Simulation summary

Q: What does r2SCAN give for a Rh₂ScSi₂(100) slab (#139) (5.9 Å film)?
A: The D(E) averaged from about 0.2 eV below to about 0.2 eV above E_F is 0.477 states/eV per atom.

Q: What does r2SCAN give for a GaCu₂Ca₂(100) slab (#15) (13.7 Å film)?
A: The mean nearest-neighbor separation is 2.651 Å, the film thickness measured between the outermost atomic centers is 12.10 Å and the separation of the closest pair of atoms is 2.398 Å.